crystal  space group  case  theory  remark  result
monoclinic HfO2  P21/c  Ca on Hf's site next to Nb on Hf's site, charge -1, atom: Nb with 7 O at 1.87 to 2.28 Å, part of the defect  r²SCAN ΔSCF  such values missed their lab check, which had only other elements  Nb 3d core-level binding energy shift relative to substitutional Nb on the Hf site in charge state +1 -0.61 eV; initial-state contribution to the Nb 3d core-level shift relative to substitutional Nb on the Hf site in charge state +1 -0.66 eV; Nb 3d XPS shift due to final-state effects (referenced to niobium substituting for hafnium in the +1 charge state) 0.05 eV
polar Pca2₁ phase of ZrO$_2$ with 6.25 cat.% Zn and 6.25 cat.% Mo  -  zero external stress, one Zr$_{28}$Zn$_2$Mo$_2$O$_{64}$ SQS supercell, one domain, index 1 for the long axis and 3 for the polar axis, pointing along P relative to fluorite  LDA  not checked against measurements  elastic stiffness constant C$_{11}$ 356 GPa; elastic stiffness constant C$_{22}$ 364 GPa; elastic stiffness constant C$_{33}$ 355 GPa; elastic stiffness constant C$_{23}$ 127 GPa; elastic stiffness constant C$_{13}$ 114 GPa; elastic stiffness constant C$_{12}$ 146 GPa
(101) surface of α-cristobalite SiO$_2$ with 4.9 Q³ silanols/nm²  -  band of the torsion of OH bonded to Mo (one mode per cell) at the reacting site before the step O-MoCl3(OH)* + H2O → O-MoCl2(OH)2* + HCl (earlier: MoCl5 binds at O-H and loses Cl as HCl, then H2O replaces the grafted group's Cl with OH, releasing HCl), in-plane cell area of 1.6 nm²  PBEsol  such values missed their lab check in r2SCAN+rVV10; less sure, as it couples to atoms that were held  harmonic frequency ω 875 cm⁻¹
H loss from adsorbed AlH(CH$_3$)$_2$ to give Al(CH$_3$)$_2$* and H* on the Al/Ni termination of NiAl(110) after preadsorption of 3.2 PF$_3$/nm²  -  in-plane cell area 0.94 nm²  optB88-vdW//rev-vdW-DF2  the same calculation in rev-vdW-DF2 missed its lab check on clean surfaces' barriers  forward barrier E$_a$,fwd, referenced to the adsorbed reactant 0.10 eV; reverse barrier referenced to the products adsorbed separately 0.18 eV; TS energy vs. gas-phase reactant -1.52 eV; difference in gas-referenced transition-state energy between the covered and clean surfaces (covered − clean) 0.12 eV
amorphous In-Zn mixed oxide with a molar In-to-Zn ratio of 2:1  -  In atom (with a share of the trapped electrons; neighbours O at 2.08, 2.25, 2.36 and 2.49 Å; nearest metal Zn at 2.76 Å; 1.8 Å from the defect) at an O vacancy with one H 4.4 Å away (charge -1; as H on metal; the missing O was bonded to 2 In and 2 Zn; the metals nearest to the vacant site are In at 1.8 Å, In at 2.0 Å, Zn at 2.2 Å, Zn at 3.2 Å and In at 3.5 Å)  r²SCAN ΔSCF  not checked against measurements; a learned potential made the glass; the structure isn't a minimum in HSE06; it may ionize in a larger cell; metals trap two of the electrons, and in HSE06 such forms are almost never as stable as charge +1; without the cell's charged background, about 0.2 eV higher per unit of positive charge  In 3d binding energy relative to the average for indium in the defect-free film -0.31 eV
baddeleyite (zirconium(IV) oxide)  -  palladium at the zirconium position, total spin moment of 1 μB in the -1 charge state and 0 μB in the -2 charge state, with a metastable structure in the -1 charge state  r2SCAN  the carrier changes its orbital on the way; such barriers missed their lab check, and real ones can be far lower  Marcus activation energy for electron capture by the defect in charge state -1 0.59 eV
HfZrO4  Pc  Al on Hf's site next to Al on Zr's site, polar orthorhombic phase, Hf and Zr in alternate (001) planes, charge -1, spin 1/2, about C1 symmetry, nucleus: Zr with 7 O at 2.01 to 2.40 Å, 2.4 Å from the atom with the most spin  DD-PBE0 on HSE06 geometries  this charge is never the stable one; the isotropic part lacks core polarization  axial hyperfine parameter b of ⁹¹Zr (defined by A∥ = a + 2b) -0.31 MHz
amorphous In-Ga oxide (In:Ga = 1:2)  -  O atom (bonded to 1 In and 2 Ga; 3.50 Å from the defect) at interstitial H (charge +1; as a hydroxyl; nearest metals Ga at 2.4 Å, In at 2.6 Å, In at 2.7 Å, In at 2.9 Å and Ga at 3.1 Å)  r2SCAN  such values missed their lab check; a learned potential made the glass  ¹⁷O C_Q 3.92 MHz; asymmetry parameter of the nuclear quadrupole interaction 0.76